Calculated properties

Compound  Space group  Functional  Formation energy from the elements [eV/atom]
Bi₇Cr₃Cs₃As₂  Cm  r2SCAN meta-GGA  -0.2
TaAgK₂S₄  Fddd  r²SCAN+rVV10  -1.2
BiLu₂O₄I  P4mm  optB86b-vdW  -2.6
Co₂Mn₂Rb₂H₁₃  Cm  r2SCAN meta-GGA  -0.1
FeMnRbF₆  F4̄3m  HSE06 hybrid DFT  -2.8
MoCrSrO₇  Aem2  r2SCAN meta-GGA  -2.3
CrLiS  F4̄3m  r2SCAN meta-GGA  -0.8
niobium germanium carbide MAX phase  P6₃/mmc  GGA-PBE  -0.6
CrCuSrF₇  C2/c  HSE06 hybrid DFT  -3.0
Ru₄CaSrAs₄  Cmmm  r2SCAN meta-GGA  -0.7
TiBe₂Ca₂N₄  P2₁/m  GGA-PBE  -1.1
MoCaCsF₅  Pmmm  r²SCAN+U  -3.1
Rb2TaBr6Cl  Fd-3m  r2SCAN meta-GGA  -1.5
ordered Li₄Sn₀.₅Si₀.₅  R3m  r2SCAN meta-GGA  -0.3
VNiCl₆  R3̄  r²SCAN+rVV10  -1.3
CuBi₂O₄Br  P4/mbm  r²SCAN+rVV10  -1.1